| formula | symmetry | system | functional | specific surface energy [J m⁻²] |
|---|---|---|---|---|
| TaRh2 | Pnma | (001) surface, ending in Rh over Ta | r2SCAN | 2.41 |
| cesium copper bromide (CsCu$_2$Br$_3$) | Cmcm, No. 63 | (010) facet, terminated by half a plane of Cu, with 2 Br beneath | r2SCAN+rVV10 | 0.36 |